First-principles data

a 2-atom Cu cluster on Si(100)-(2×1), with one NH2 and one H on each dimer, and every NH2 on the same side of the row, lowest heaped or upright form; r²SCAN+rVV10 (remark: may include a change of the surface itself; an atom lies within the surface; the heaped form may be barely stable, or a saddle); d_min(Cu-Cu) in the cluster: 3.27 angstrom; shortest bond length to surface Si: 2.36 angstrom; Q_Bader of the cluster: -0.01 e; cluster/support interaction energy with the isolated cluster kept at its adsorbed geometry (positive for attraction): 3.85 eV